crystal; case; method; remark; Ga 2p3/2 core ionization energy (relative to the vacuum level of the surface with no adsorbate, calibrated using one experimental peak) [eV]
bare (110) face of GaAs; "surface Ga atom (bonded to 3 As, and to Co of the adsorbate; 0.3 Å below the adsorbate-free surface's top heavy atom) beside intact adsorbed CoCp(CO)2, surface coverage 0.74 nm⁻²"; PBEsol ΔSCF on r²SCAN+rVV10 geometries; "its lab check passed, but had no case like this; its calibration, in a metal, may not carry over"; 1121.78
hydroxylated β-Ga2O3(010), with 5.8 terminal OH and 5.8 bridging OH per nm²; "surface Ga atom (bonded to 5 O, and to O of the adsorbate; 1.7 Å below the adsorbate-free surface's top heavy atom) beside reacted HCOOH (split into CHO2 (on Ga) and H (on O)), coverage 0.73 per nm²"; PBEsol ΔSCF on r²SCAN+rVV10 geometries; "its lab check passed, but had no case like this; its calibration, in a metal, may not carry over; other products may be lower"; 1122.23